Calculated properties

Compound & Case & Theory & Remark & Result \\
\hline
thermal atomic layer deposition of rhodium on Rh(211) from alternating pulses of Rh(hfac)(CO)$_2$ and N$_2$H$_4$ & doses: 10 Pa for 2 s then 100 Pa for 10 s, with 5 s purges, hfac: hexafluoroacetylacetonate & a mean-field microkinetic model on RPBE//rev-vdW-DF2 (worse than guessing on published processes) & this model missed its lab check; every site acts as a step edge in the model; the precursor already loosens a ligand as it lands; the model has no sink for the precursor's carbon, so any that stays limits growth; no growth of Rh; that may be false, as this functional puts deposition too far uphill & net Rh loading per cycle at T = 200 °C 0.072 atoms/nm² \\
RhCp(C2H4)2/Si$_2$H$_6$ thermal ALD process for RhSi on Si-terminated RhSi(011) (MnP type, b < a < c setting) & doses: 10 Pa for 2 s then 100 Pa for 10 s, with 5 s purges & a mean-field microkinetic model on r2SCAN+rVV10//rev-vdW-DF2 (worse than guessing on published processes) & this model missed its lab check; the model has no sink for the precursor's carbon, so any that stays limits growth; no growth of RhSi, with solid C favoured; that may be false, as this functional puts deposition too far uphill & net Rh loading per cycle at T = 200 °C 0.00 atoms/nm²; net Si loading per cycle at T = 200 °C 0.00 atoms/nm² \\
RhAl deposition on RhAl(110) (Al/Rh termination) by two-step thermal ALD with Rh(CH$_2$CHCH$_2$)$_3$ dosed before AlH$_3$(N(CH$_3$)$_3$) & doses: 10 Pa for 2 s then 100 Pa for 10 s, with 5 s purges & a mean-field microkinetic model on optB88-vdW//rev-vdW-DF2 (worse than guessing on published processes) & this model missed its lab check; the model has no sink for the precursor's carbon, so any that stays limits growth; the cycles deposit an excess of the co-reactant's metal, with solid C favoured; the co-reactant alone keeps depositing its own metal & net Rh loading per cycle at T = 200 °C 0.013 atoms/nm² \\